Computed values

1. Mg-Au-Ga compound Mg$_{5}$Au$_{6}$Ga (Immm), (001) surface plane, 13.9 Å film: MVS near-Fermi-level density of states (DOS, window half-width ≈ 0.2 eV) 0.253 states/eV per atom
2. Pt-Ag compound Pt$_{3}$Ag$_{2}$ (R-3m), (10-11) surface plane, 9.6 Å film: r2SCAN+SOC near-Fermi-level density of states (DOS, window half-width ≈ 0.2 eV) 0.865 states/eV per atom